Simulation summary

| crystal | space group | functional | lowest direct band-to-band transition energy minus band gap in DD-r2SCANH [eV] |
|---|---|---|---|
| Mg2NbN3 | P4_2/mnm | DD-r2SCANH with spin-orbit coupling | 0.05 |
| gamma-dicalcium silicate | Pnma | DD-r2SCANH | 0.13 |